Simulation summary

At the r2SCAN level, YZrIr2Al [No. 119] (uniaxial strain ε = -1.2% along [001]) shows a density of states N(E) averaged over approximately EF ± 0.2 eV of 0.738 states/eV per atom, a strain energy per atom of 1.215 meV atom⁻¹ and a uniaxial stress (+ tensile, − compressive) of -1.674 GPa.
According to LDA, Y3Cd2Ag [No. 123] has a mean atomic volume of 23.0 A^3/atom.
At the PBEsol level, NiSn [No. 59] shows a computed E_gap of 0.00 eV.
At the PET-OMAD-S (machine-learned potential) level, Al3N2P [No. 156] shows a VRH shear modulus G of 69.97 GPa, an E_VRH of 179.1 GPa, an elastic stiffness coefficient c11 of 223.7 GPa, an elastic stiffness coefficient c12 of 85.79 GPa, an elastic stiffness coefficient c13 of 73.18 GPa and an elastic stiffness coefficient c33 of 317.1 GPa.
At the optB88-vdW level, ordered Ca4NPTe0.5Se0.5 [No. 38] shows a computed E_gap of 0.79 eV.
At the r2SCAN level, LiHg2BSe4 [No. 82] shows a computed lowest direct band-gap energy E_dir of 1.109 eV.
At the PET-MAD-S 1.6 (machine-learned potential) level, Ta3Nb3As3Sb2P [No. 5] (at 4 GPa) (remark: without LO-TO splitting) shows a top zone-centre optical mode of 357 cm-1.
At the r2SCAN level, MgSc2N [No. 194] shows a computed E_gap of 0.00 eV.
According to HISS, VRh [No. 65] ((100) in-plane biaxial strain of +4.5%, no out-of-plane cell relaxation) has a lowest ω_opt(Γ) (< 0 if imaginary) of 127.0 cm-1.
According to PBEsol, Nb2Ti3Ir [R-3m] (on the lattice of Zr2Ti3Ir) has a lowest ω_opt(Γ) (< 0 if imaginary) of 62.18 cm-1.
At the HSE06 level, Ir2Zn3 [P-3m1] shows a ΔHf of -0.07 eV per atom.
At the r2SCAN level, KTaO3 [Pm-3m] (remark: doubtful: two programs disagree under PBEsol) shows a lowest ω_opt(Γ) (< 0 if imaginary) of -26.68 cm-1.
At the PBEsol level, RbTlPdF3Br [No. 6] (-2% (001) biaxial strain) (remark: doubtful) shows an orientationally averaged electronic relative permittivity εr,∞ of 3.495 and a directionally averaged long-wavelength refractive index of 1.870.
According to r2SCAN, Ti3Pt3Pb2Si [No. 156] has a lowest ω_opt(Γ) (< 0 if imaginary) of 54.14 cm-1, a directionally averaged lattice thermal conductivity κL at 300 K of 7.772 W/m-K, a 300 K lattice thermal conductivity (LTC) transverse to the c axis of 8.337 W/m-K, a κL,c(300 K) of 6.642 W/m-K and an average lattice thermal conductivity of the isotopically pure crystal at 300 K of 7.818 W/m-K.
At the PBEsol level, ordered CuInTe1.5S0.5 [No. 5] shows a ΔHf of -0.28 eV per atom.
At the r2SCAN level, CsGeSbI6 [No. 149] (at 2 GPa) shows a mean atomic volume of 43.0 A^3/atom.